DFT results

At the r2SCAN+rVV10//rev-vdW-DF2 level, the reaction cyclo[CH(O)CHCH2CH2CHCH]* + O* → cyclo[CH(O)CHCH2CHCHCH]* + OH* on Rh(211) (remark: the same calculation in rev-vdW-DF2 missed its lab check; the slab's lower magnetic state isn't used) shows an activation energy relative to the separately adsorbed reactants of 1.01 eV.
According to r2SCAN, interstitial Cr in BN in F-43m has a Q_Bader(Cr), q = +3 of 1.40 e, a Q_Bader(Cr), q = +2 of 1.11 e, a Q_Bader(Cr), q = +1 of 0.83 e and a Q_Bader(Cr), q = 0 of 0.61 e.
According to PBEsol, the band of the symmetric Ru-O stretch of OH bonded to three Ru (mixed with the skeletal bend at Ru bonded to O and 9 Ru; one mode per cell) at the reacting site after the step H2O → OH* + H* (H2O dissociates at a bond to H) on bare ruthenium (0001) substrate (1.0 nm² cell) (remark: not checked against measurements; the product may have lower forms) has an absolute IR intensity A per cell (E-field perpendicular to the surface) of 1.4 km/mol.
At the ωB97X-D3(BJ) level, the entrance-channel complex of the gas-phase WCl5 + HOSiH2OSiH2OH → W(OSiH2OSiH2OH)Cl4 + HCl reaction (doublet; path: proton relay through the neighboring OH; second reactant: a molecular model of a pair of neighbouring silanols; surface modeled: silica) shows a W-O bond distance (bond that forms during the reaction) of 2.15 Å, a W-O Mayer bond order (bond formed by the reaction) of 0.42, a H-Cl bond distance (bond that forms during the reaction) of 3.75 Å, a H-Cl Mayer bond order (bond formed by the reaction) of 0.00, a H-O bond distance (bond that forms during the reaction) of 1.74 Å and a H-O Mayer bond order (bond formed by the reaction) of 0.07.